We ran HISS on an O vacancy with 2 N in place of 2 O beside it near the interface of amorphous Al2O3 on β-Ga2O3(-201) (d_int = 1.1 Å (in a-Al2O3, from interface #1)) (remark: one site in one model; one charge is only metastable; the same calculation in HSE06 missed its lab check) and found that its E(-1/-2) − E_V(β-Ga2O3) is 5.48 eV.